When the reaction TaH3Cp2* → TaH3(Cp)* + (Cp)* on N-terminated ε-TaN(10-11) is calculated with rev-vdW-DF2 (remark: this method missed its lab check; it probably has a faster way to split), the transition-state energy relative to the gas-phase reactant is -2.96 eV.
When a top Hf atom (originally bonded to 6 F) carrying 2 NMe2 (the surface has 2 F fewer) on (-111) HfF4 surface (1.78 nm² surface cell) is calculated with r2SCAN+rVV10 (remark: a state may be metastable), the QTAIM charge of the Hf atom is 2.64 e, the total Bader charge on the ligands is -0.97 e, the outward displacement of the Hf atom is 0.05 Å, the shortest Hf–surface bond length is 2.12 Å and the number of unbroken bonds between the Hf atom and the surface is 4.
We ran r2SCAN ΔSCF on r2SCAN+rVV10 geometries on a C atom (in CH3O; bonded to 3 H and O) of reacted Si(nPr)(OMe)3 (split into C5H13O2Si (on W) and CH3O (on W)) on bare W(110) surface (at a coverage of 0.67/nm²) (remark: its lab check passed, but had no case like this; other products may be lower) and found that its C 1s core-level binding energy relative to EF (calibrated against one experimental peak) is 285.97 eV.
We ran PBEsol on HSE06 geometries on the Sb(Sn)-V(Sn) associate in rutile SnO2 (P42/mnm, #136) (charge -2, spin 1/2, about C1 symmetry, nucleus: Sb with 6 O at 1.88 to 2.07 Å, part of the defect, 5.11 Å from the atom with the most spin) (remark: not fully relaxed) and found that its N↑ − N↓ in the atom's Voronoi cell is 0.000 electrons.
When a Ru atom (in HO4Ru; bonded to 4 O) of reacted RuO4 (turned into HO4Ru (with H from the slab, on Ge)) on Ge(100)(2×1) with 0.5 ML OH and 0.5 ML H paired on each dimer, with OH confined to one side of the row (at a coverage of 0.78/nm²) is calculated with r2SCAN on r2SCAN+rVV10 geometries (remark: other products may be lower; less sure, as electrons probably drifted into a level that the hole pulls down), the Bader charge of Ru with the core hole (hole charge included) is 1.27 e and the adsorbate's uptake of Bader electrons in response to core ionisation (overstates the charge transfer) is 0.51.
We ran RPBE ΔSCF on r2SCAN+rVV10 geometries on an N atom (in H3N2; bonded to 2 H and N, and to Al of the surface) of the adsorbed product of the step N2H4 → NHNH2* + H* (N2H4 dissociates at a bond to H) on bare Al(111) (coverage 0.91 per nm²) (remark: its lab check passed, but had no case like this; the product may have lower forms) and found that its N 1s core-level binding energy relative to EF (calibrated against one experimental peak) is 400.97 eV.
When the aqueous equilibrium [Bi(C2HO4)(H2O)6]²⁺ ⇌ [Bi(C2O4)(H2O)6]⁺ + H⁺ (ligand, in any protonation state: oxalate) is calculated with LC-ωPBE-D3(BJ)/SMD//B3LYP-D4 with no outer waters and a literature proton hydration energy (remark: the same calculation in ωB97M-V/SMD missed its lab check; the method's mean absolute error on like measurements is 4.1 log units), the pKa value at 25 °C is -3.6.
When the V_C–He complex in C1 Ti1 (Fm-3m, #225) (He coordinated by 6 Ti and 12 C, vacancy formation energy included, He referenced to He gas and removed C to elemental C) is calculated with RPBE on rescaled r2SCAN geometries (remark: not checked against measurements), the dissolution energy neglecting zero-point vibrations is 2.56 eV and the ΔE_sol (with r2SCAN ZPE correction) is 2.62 eV.